According to r2SCAN meta-GGA, monoclinic TaCr2Na2Se6 [No. 12] has an opposite-spin valence band edge below the VBM of 0.88 eV and a spin splitting between the conduction band edges of 0.07 eV.
According to r2SCAN meta-GGA, cubic TiMn2Sb [No. 225] has a logarithmic derivative of the magnetic moment with respect to volume of 0.87 and a B of 99.8 GPa.
At the r2SCAN meta-GGA level, SrCu3Si [P4/nmm] shows a Fermi-level density of states of 0.49 per eV per atom.
At the r2SCAN meta-GGA level, tetragonal ZnNi6V [No. 123] shows a volume per atom of 10.9 Å³/atom.
According to r2SCAN meta-GGA, tetragonal CuSr2Te2F2 [No. 115] has a computed energy gap including spin-orbit interaction of 0.00 eV.
At the r2SCAN meta-GGA level, tetragonal IrCo2Nb2 [No. 127] shows an Im ε_inter at ħω = 0.5 eV of 39, an Im ε_inter at ħω = 0.75 eV of 39, an Im ε_inter at ħω = 1 eV of 37, an Im ε_inter at ħω = 1.25 eV of 40, an Im ε_inter at ħω = 1.5 eV of 41 and an Im ε_inter at ħω = 2 eV of 28.
According to r2SCAN meta-GGA, monoclinic HfRhCa2O6 [No. 14] has a net magnetization of 0.097 T and a P(EF) of -100 %.
According to r2SCAN meta-GGA, monoclinic GaAuV [No. 12] has a volume per atom of 15.7 Å³/atom.
At the r2SCAN meta-GGA level, tetragonal IrCr4V5 [No. 123] shows an Im ε_inter at ħω = 3 eV of 31 and an Im ε_inter at ħω = 5 eV of 9.7.
At the r2SCAN meta-GGA level, orthorhombic IrRu5Cr2 [No. 38] shows a bulk resistivity times mean free path along the axis where the product is largest of 11.8 ×10⁻¹⁶ Ω m² and a degree of spin polarization of the current of 22 %.
At the r2SCAN meta-GGA level, orthorhombic InCo5Y12 [No. 71] shows an electric field gradient Vzz at In of 4.60 ×10²¹ V/m², a quadrupole asymmetry parameter for indium of 0.74, an unsigned quadrupole coupling constant (QCC) of In of 85.9 MHz and a highest nuclear quadrupole resonance frequency of indium of 13.7 MHz.
At the r²SCAN+U level, RbPb2PuBr8 [P2/m] shows a net magnetization of 0.13 T.
According to r²SCAN shifted to the HSE06 gap, rhombohedral NpTlLi2O6 [No. 146] has a RI at 589 nm (polarization ⊥ c) of 2.42 and a refractive index for 589 nm light polarised parallel to the c-axis of 2.41.
According to r2SCAN meta-GGA, orthorhombic In3Au5Ba2 [No. 72] has a PDOS(EF) of barium 5d orbitals per eV per atom of Ba of 0.47, a PDOS(EF) of gold 5d orbitals per eV per atom of Au of 0.069, a PDOS(EF) of indium 5s orbitals per eV per atom of In of 0.068 and a PDOS(EF) of indium 5p orbitals per eV per atom of In of 0.62.
At the r2SCAN meta-GGA level, orthorhombic NiNbSi [No. 62] shows a Fermi-level density of states of 0.61 per eV per atom.
At the r2SCAN meta-GGA level, MgHf2Pt9 [P4/mmm] shows a bulk resistivity times mean free path along the axis where the product is largest of 19.3 ×10⁻¹⁶ Ω m².